Calculated properties

With rev-vdW-DF2, we obtain for dissociation of adsorbed CO into C* and O* on Ir(100) a C-O distance in the transition state (breaking bond) of 2.00 Å, a magnitude of the transition state's imaginary frequency (rigid slab) of 432 cm-1, a net Bader charge on the adsorbate in the transition state of -0.93 e and a zero-point correction to the forward barrier of -0.07 eV.